First-principles data

CDO-type zeolite silica in Cmcm, orthorhombic by r2SCAN meta-GGA → electron effective mass 0.63 m_e [observed: SiO2 (amorphous): electron mass 0.5 m_e (film, tunnelling effective mass, thermally grown thin oxide, Fowler-Nordheim tunnelling)]
Na2NpSnO6 in P21/c by r2SCAN meta-GGA → electron effective mass 2.20 m_e
PdTeBrCl in P-1, triclinic by r²SCAN+rVV10 → electron effective mass 0.64 m_e
iron(II) bromide in C2/m, monoclinic by r²SCAN+U+rVV10 → electron effective mass 2.00 m_e
FeSe2O5 in Pbcn by r²SCAN+U → electron effective mass 1.90 m_e
TlFe2S3 in P2_1/m, monoclinic by r2SCAN meta-GGA → electron effective mass 9.10 m_e
Cu4MnSi2S7 in C2, monoclinic by r2SCAN meta-GGA → electron effective mass 7.30 m_e
barium metaniobate in C2/m, monoclinic by r2SCAN meta-GGA → electron effective mass 1.20 m_e